First-principles data

Q: What does TPSS give for B<sub>4</sub>NP<sub>2</sub>As in No. 156 (at p = 7.5 GPa)?
A: The cell volume per atom is 10.4 A^3/atom.